B2GP-PLYP-D3(BJ)//ωB97X-D3(BJ) run on gas-phase dissociative ionization e⁻ + TeMePh → TeMe + Ph⁺ + 2 e⁻ (remark: not checked against measurements) finished: thermochemical threshold energy at 0 K = 10.89 eV
binary-encounter-Bethe (BEB) theory on Hartree-Fock orbitals with an ωB97M-V threshold run on gaseous Sc(NH2)(OEt)2, name: amidodiethoxoscandium (remark: not checked against measurements) finished: peak total electron-impact ionization cross section = 19.7 Å², electron energy at the peak of the ionization cross section = 81 eV